Computed values

formula	case	theory	remark	result
4H-carborundum	silicon antisite on the carbon site, 4H polytype, charge +1, nearly C3v symmetry, atom: the defect's Si, with 4 Si as neighbours	DFT-r2SCAN	may depend on the cell's size and k-points	on-site force constant (stiffest axis, with all other atoms held) 27.8 eV/Å²; on-site force constant (middle axis, with all other atoms held) 23.8 eV/Å²; on-site force constant (softest axis, with all other atoms held) 16.9 eV/Å²
sapphire (aluminum(III) oxide)	hydrogen–gallium complex (H_i–Ga_Al), charge -1, C3 symmetry, atom: the defect's H, with 1 Ga and 1 Al as neighbours	DFT-r2SCAN	-	on-site force constant (stiffest axis, with all other atoms held) 17.5 eV/Å²; on-site force constant (middle axis, with all other atoms held) 6.06 eV/Å²; on-site force constant (softest axis, with all other atoms held) 6.04 eV/Å²; harmonic zero-point energy with H less that with D 85 meV
c-elemental silicon	nitrogen–carbon complex (N_i–C_i), charge -1, Cs symmetry, atom: the defect's C, with 3 Si as neighbours	DFT-r2SCAN	-	on-site force constant (stiffest axis, with all other atoms held) 50.5 eV/Å²; on-site force constant (middle axis, with all other atoms held) 21.3 eV/Å²; on-site force constant (softest axis, with all other atoms held) 2.65 eV/Å²